compound, symmetry, theory, CBM effective mass [m_e]
Ba3Ga10GeO20, C2/m, DFT-r2SCAN, 0.34
molybdic oxide-II, -, r²SCAN+rVV10, 1.10
Bi3NpSe8Tl3, R-3m, r²SCAN+rVV10, 0.37
strontium pentafluoroaluminate, P2_1/c, DFT-r2SCAN, 0.55
OSZn2, I-42d, DFT-r2SCAN, 0.20
Ca4MnN4, P-1, DFT-r2SCAN, 3.30
Ca2NiO6Ti, R-3, r²SCAN+U, 0.57
BrHPbS, C2/m, r²SCAN+rVV10, 0.54